clean Ru(0001) vs. methylated amorphous SiO₂ as a proxy for SiOCH, with Si-CH₃ and OH densities of 2.8 and 1.4 nm⁻², initial uptake of RuO4 after the inhibitor 3-hexyne (100 Pa; a full layer wherever it stays), partial pressure of the precursor: 10 Pa by transition-state theory on rev-vdW-DF2//r²SCAN+rVV10 (no better than guessing on published processes) (remark: this method missed its lab check on sticking probabilities; first steps on ideal surfaces, not a film's selectivity; one patch of a glass that a learned potential made; the slab may have a lower form; this approach missed its lab check on selectivity; uptake on Ru(0001) is rough; uptake on SiOCH may be too low) -> log10 of the relative uptake rate on Ru(0001) versus SiOCH at 150 °C 13.7, log10 of the relative uptake rate on Ru(0001) versus SiOCH at 250 °C 11.9, log10 of the relative uptake rate on Ru(0001) versus SiOCH at 350 °C 10.4